Calculated properties

We ran r2SCAN on an unrelaxed geometry taken from a crystal on gaseous Ti(C10H19BN)Cl3 (from the crystal with space group P21/c, 4 formula units per primitive cell) and found that its energy of the S = 1 state relative to the S = 0 state is 185 kJ/mol.